Simulation summary

| compound | symmetry | case | method | remark | result |
|---|---|---|---|---|---|
| gas-phase reaction [Zn(OEt)2]2 → 2 Zn(OEt)2 | - | - | CCSD(T)//PBE0-D3(BJ) | not checked against measurements | enthalpy of dissociation at 298 K 190.1 kJ/mol |
| tetragonal MoSi₂ | I4/mmm | substitutional Ag impurity at the Si site | PBEsol on r2SCAN geometries | not checked against measurements; may not be converged with the cell's size | E_sol(Ag), μ_Ag = E_bulk(Ag), μ_Si = E_bulk(Si) 2.87 eV |
| amorphous In-Zn oxide (In:Zn = 1:2) | - | interstitial H (charge 0; with a neutral H atom or a hole on O) | r2SCAN | not checked against measurements; a learned potential made the glass; such forms are almost never the stable ones; some sites aren't minima in HSE06; most sites ionize in HSE06 | standard deviation of the full EPR spectrum due to In, Ga and H hyperfine coupling, averaged over 12 sites 17.9 mT; minimum standard deviation of the full EPR spectrum due to In, Ga and H hyperfine coupling among 12 sites 10.3 mT; square root of the second central moment of the full In, Ga and H EPR hyperfine pattern, maximum over 12 sites 26.1 mT; 1σ spread over 12 sites in the rms width of the full EPR spectrum due to In, Ga and H hyperfine splittings 5.2 mT |
| gas-phase dissociative ionization e⁻ + AlH2(OMe) → AlH(OMe) + H⁺ + 2 e⁻ | - | - | PBE0-D3(BJ)//ωB97X-D3(BJ) | not checked against measurements | thermochemical reaction threshold ΔE(0 K) 17.00 eV |
| non-crystalline InGaZnO₄ | - | Zn atom (with a share of the trapped electrons; neighbours O at 2.03, 2.03 and 2.30 Å; nearest metal Ga at 2.55 Å; 5.51 Å from the defect) at interstitial H (charge -1; as a hydroxyl; nearest metals Zn at 2.5 Å, Zn at 2.5 Å, Ga at 2.7 Å, In at 2.9 Å and Ga at 3.0 Å) | HSE06 ΔSCF on r2SCAN geometries | not checked against measurements; a learned potential made the glass; it may ionize in a larger cell; metals trap two of the electrons, and in HSE06 such forms are almost never as stable as charge +1; without the cell's charged background, about 0.2 eV higher per unit of positive charge | XPS chemical shift ΔEb of the Zn 2p level relative to its mean in the defect-free film -0.35 eV |
| a single Rh adatom on Rh(111) with a quarter monolayer of Cl | - | - | PBEsol | the added element's arrangement is assumed | nearest-neighbor Cl distance at the lowest-energy site 2.27 Å; vertical distance above the outermost atom of the clean surface, at the minimum-energy site 0.23 Å; net atomic charge from Bader analysis at the most stable site 0.28 e; adatom spin moment magnitude (Hirshfeld) at the preferred adsorption site 0.00 μB |
| Si(110) covered by a monolayer of hydrogen (one atom bound to each uppermost Si) | - | reaction Si-H* + B2H6 → Si-B2H5* + H2, 1.25 nm² cell, gas at 10 Pa | transition-state theory on rev-vdW-DF2//r2SCAN+rVV10 | this method missed its lab check on sticking probabilities; a lower path may exist | log10 of the net turnover frequency in s⁻¹ at 150 °C, neglecting competing reactions -15.8; log10 of the net turnover frequency in s⁻¹ at 250 °C, neglecting competing reactions -12.5; log10 of the net turnover frequency in s⁻¹ at 350 °C, neglecting competing reactions -10.2; log10 of the net turnover frequency in s⁻¹ at 450 °C, neglecting competing reactions -8.5 |
| reaction Ru(dmbd)(CO)3* → Ru(CH3C(CH)C(CH2)CH3)(CO)3* + H* on Ru(0001) precovered with 7.5 NH per nm² | - | 1.59 nm² cell, dmbd: 2,3-dimethylbutadiene | rev-vdW-DF2 | this method missed its lab check on clean surfaces' barriers; it binds differently on the clean surface | ETS(covered) − ETS(clean), both relative to the gas phase 1.61 eV |
| gas-phase dissociation CF3COMe⁺ → CF3C(O)CH2⁺ (rearranged) + H | - | parent molecule: 1,1,1-trifluoroacetone | ωB97M-V//ωB97X-D3(BJ) | not checked against measurements | D(0 K) 3.22 eV |
| reaction AlH2(acac)* → AlH(acac)* + H* on Al/Ir-terminated IrAl(110) | - | acac: acetylacetonate | harmonic transition-state theory on rev-vdW-DF2 | this method missed its lab check on barriers; a bond is so stretched that an adsorbate may be little more than its pieces | log10 of the rate constant of the forward reaction in s⁻¹ at 200 °C 11.7; log10 of the rate constant of the forward reaction in s⁻¹ at 300 °C 12.0; log10 of the rate constant of the forward reaction in s⁻¹ at 400 °C 12.2; log10(k_rev/s⁻¹) at 300 °C, per site at unit coverages 10.0 |
| 4H-SiC | P63mc | Cu on Si's site, on the hexagonal site of Si, net spin 1 μB at charge -2 and 0 μB at charge -3 | DD-r2SCAN | such values missed their lab check | vertical transition energy for radiative electron capture, initial charge state -2 0.31 eV; vertical absorption energy for exciting an electron from the defect at charge -3 to the conduction band 0.83 eV; vertical luminescence energy for valence-band hole capture, initial defect charge -3 2.68 eV; vertical optical ionization energy, hole to the valence band, initial charge state -2 3.19 eV |
| H adatom on freestanding monolayer 1T-ZrS₂ | - | - | dielectric-dependent range-separated hybrid r2SCAN | a shallow level, mostly set by the cell's size; depends on the cell's size; such values missed their lab check | (+1/0) defect level above the top of the valence band 2.18 eV; (+1/0) defect level below the bottom of the conduction band 0.68 eV; defect level ε(+1/0) with respect to the vacuum level -5.32 eV |
| the Si vacancy on Pd/Si-terminated Fe2P-type Pd2Si(11-21) | - | top atoms shifted to the lowest form found in the cut's own cell | RPBE | not checked against measurements; may depend on the cell's size; the crystal distorts easily, so it may depend on the cell | 300 °C effective formation energy referred to the bulk crystal at stoichiometry 0.69 eV |
| rutile TiO₂ | P4₂/mnm | Ti vacancy, charge -1, spin 1/2, about C1 symmetry, nucleus: O with 1 O at 1.30 Å and 1 Ti at 2.24 Å, part of the defect and with the most spin | r2SCAN on HSE06 geometries | this charge is never the stable one; the state is in doubt; in a test radical the isotropic part was over 25% off the all-electron value | isotropic hyperfine interaction with the oxygen-17 nucleus -75.5 MHz; oxygen-17 anisotropic hyperfine constant b, defined by A∥ = a + 2b -92.9 MHz |
| isolated slab with 2 metal-atom layers built from bulk P21/c HfO₂ in the (001) orientation | - | in-plane lattice relaxed, with areas as cut, bare | r2SCAN+rVV10 | not checked against measurements; the film left that phase as it relaxed, and what it became depends on the search | mean cation–O bond length for 2-coordinate O at the surface 1.95 Å; average net atomic charge (Bader) of surface oxygen with 2 cation neighbors -1.22 e; mean cation–O bond length for 4-coordinate O at the surface 2.21 Å; average net atomic charge (Bader) of surface oxygen with 4 cation neighbors -1.37 e |
| Ge | Fd3̄m | ordered alloy with Si substituting for 1 of 2 Ge atoms, neutral GeSi cell of symmetry F-43m, in shear on (111) along [11-2], other stresses relaxed | r2SCAN | - | shortest interatomic distance d(Ge–Si) at the highest stress for pairs that were neighbours before straining 2.38 Å; largest separation of initially neighbouring germanium and silicon atoms at the highest stress reached 2.46 Å |